Simulation summary

According to phonons alone in PBEsol, with the spins held in order, at 300 K, MgMnPd [P4/nmm] has a ρph(300 K) of 14.78 μΩ·cm and a mean free path of conduction electrons at room temperature limited by lattice vibrations alone of 10.3 nm.
According to DFT-r2SCAN, a (110) slab of ordered RaHf0.5Ti0.5O3 [Fm-3m] has a surface formation energy of 1.21 J/m².
According to r2SCAN+rVV10, a (01-12) slab of ScIn5O8 [R-3m] (remark: may be polar) has a surface formation energy of 1.00 J/m².
At the DFT-r2SCAN level, Ir2O3 [R-3c] (no spin) shows a formation energy of -0.49 eV atom⁻¹.
At the DFT-r2SCAN level, the (013) surface of HoScGa [Pnma] shows an electron work function of 3.55 eV.
According to a learned potential, on slabs that it relaxed and DFT didn't, NaSrCaGeN3 [C2/m] has a ⟨γ⟩_Wulff (MLIP-relaxed slabs, not DFT-relaxed) of 1.02 J/m², a surface area share of the dominant form in the equilibrium morphology (slabs relaxed by ML potential, not DFT) of 25 %, an equilibrium crystal shape (ECS) flatness (slabs relaxed by ML potential, not DFT) of 1.07, an equilibrium morphology elongation (slabs optimised with an ML potential, not with DFT) of 1.14 and a Wulff particle sphericity Ψ (surface slabs relaxed by a machine-learning force field, not DFT) of 0.94.
According to r2SCAN+rVV10, GeSbTe3 [R-3] (temperature: 300) has a c-axis lattice thermal conductivity at room temperature from the Boltzmann transport equation with r2SCAN of 0.73 W/m·K.
According to full matrix elements in PBEsol, on HSE06's bands, 2H-carborundum [P63mc] has a mobility of electrons from a full-matrix-element calculation of 1700 cm² V⁻¹ s⁻¹.
At the Boltzmann equation in r2SCAN+rVV10 level, MgBeS2 [I-42d] (temperature: 300) shows a κl,avg (300 K, phonon BTE, r2SCAN) of 24.11 W/m·K, a smallest principal value of the lattice thermal conductivity tensor at room temperature from r²SCAN with van der Waals interactions of 21.3 W/m·K, a highest-to-lowest directional ratio of lattice thermal conductivity κl at room temperature obtained by solving the BTE with r2SCAN force constants of 1.20, an average phonon linewidth-to-frequency ratio at room temperature from the Boltzmann transport equation with r2SCAN of 0.58 % and an off-diagonal fraction κOD/κL at room temperature (BTE, r2SCAN) of 1.02 %.
According to DFT-HSE06, Ca4SnO6 [R-3c] has a total magnetic moment per atom of 0.00 μB/atom.
According to r2SCAN+U with the gap of HSE06, with independent particles, Ti3Ta2V4WO20 [Cm] has an imaginary refractive index k of the film at 193 nm of 1.10 and an optical constant n of the film at a wavelength of 193 nm of 2.43.
According to DFT-r2SCAN, La2Ti5O13 [C2] has a density of 5.10 g cm⁻³, an E_hull (compound itself excluded from the hull) of 92 meV per atom and an E_coh of 6.82 eV atom⁻¹.